Calculated properties

| compound | symmetry | system | functional | remark | result | expt. |
|---|---|---|---|---|---|---|
| TiWO₄ | I4₁md | - | MVS | doubtful: the average over energy may be far from the value at the Fermi level itself, and can even change the other way | electronic DOS in a window of about ±0.4 eV centered on the Fermi energy 0.522 states/eV per atom | - |
| Ag₄SiCO₆ | Pm | - | WC | - | electronic DOS in a window of about ±0.4 eV centered on the Fermi energy 0.122 states/eV per atom | - |
| BiIn₅Au₆ | R32 | +4.5% uniaxial strain along [1-100] | HSE06 | - | electronic DOS in a window of about ±0.4 eV centered on the Fermi energy 0.319 states/eV per atom; stress along the uniaxial loading direction (positive for tension) 2.022 GPa | - |
| AgAlPbO4 | I-4 | - | r2SCAN | - | electronic DOS in a window of about ±0.4 eV centered on the Fermi energy 0.258 states/eV per atom | - |
| TaCoIrAl5 | P1 | - | r2SCAN+rVV10 | - | electronic DOS in a window of about ±0.4 eV centered on the Fermi energy 0.434 states/eV per atom; energy relative to the Pmm2 ordering 29.74 meV per atom | - |
| CrAs₃Se₆S₂ | C2/m | - | r2SCAN+rVV10 | - | electronic DOS in a window of about ±0.4 eV centered on the Fermi energy 0.330 states/eV per atom; spin polarization ratio near the Fermi energy 3.05 %; maximum local spin moment 2.697 μ_B | - |
| IrTiO₄ | P4̄2₁m | - | BEEF-vdW | - | electronic DOS in a window of about ±0.4 eV centered on the Fermi energy 0.376 states/eV per atom | - |
| URh2Si2 | I4/mmm | +1.2% biaxial strain in the (110) plane | optB86b-vdW | - | electronic DOS in a window of about ±0.4 eV centered on the Fermi energy 1.419 states/eV per atom; maximum local spin moment 1.751 μ_B | unstrained URh2Si2 (ThCr2Si2 type, I4/mmm): ordered moment 2 μB (for U) |
| PbO₂ | Pnma | -0.75% biaxial strain in the (010) plane | PBEsol | doubtful: the average over energy may be far from the value at the Fermi level itself, and can even change the other way | electronic DOS in a window of about ±0.4 eV centered on the Fermi energy 0.562 states/eV per atom | - |
| Ag8In3Sn | R3m | +3% uniaxial strain along [0001], other dimensions held | HSE06 | - | electronic DOS in a window of about ±0.4 eV centered on the Fermi energy 0.317 states/eV per atom; strain energy E_s 5.459 meV per atom; stress along the uniaxial loading direction (positive for tension) 2.838 GPa | - |
| Ni₃Co₂Si₁₀ | Immm | +1.2% biaxial strain in the (001) plane | PBEsol | - | electronic DOS in a window of about ±0.4 eV centered on the Fermi energy 0.189 states/eV per atom; strain energy E_s 3.749 meV per atom; average in-plane normal stress (+ tensile, − compressive) 3.796 GPa | - |
| ZrTa₄CrB₆ | P2/m | - | optB88-vdW | - | electronic DOS in a window of about ±0.4 eV centered on the Fermi energy 0.299 states/eV per atom | - |
| AlB₅N₃P₃ | Amm2 | - | OFR2 | doubtful | electronic DOS in a window of about ±0.4 eV centered on the Fermi energy 0.186 states/eV per atom | - |
| SnHfS₂Te₂ | Imma | -1.2% biaxial strain in the (001) plane | PBEsol | - | electronic DOS in a window of about ±0.4 eV centered on the Fermi energy 0.325 states/eV per atom; strain energy E_s 1.463 meV per atom; average in-plane normal stress (+ tensile, − compressive) -0.744 GPa | - |
| Chevrel-phase NpMo6Se8 | R-3 | +1.5% biaxial strain in the (0001) plane | r2SCAN | - | electronic DOS in a window of about ±0.4 eV centered on the Fermi energy 0.419 states/eV per atom; spin polarization ratio near the Fermi energy 23.39 %; maximum local spin moment 3.663 μ_B | - |
| Cu₃FeC₆N₆ | P3̄1m | -1.5% biaxial strain in the (11-20) plane | vdW-DF2 | - | electronic DOS in a window of about ±0.4 eV centered on the Fermi energy 0.491 states/eV per atom; spin polarization ratio near the Fermi energy -34.01 %; maximum local spin moment 0.546 μ_B | - |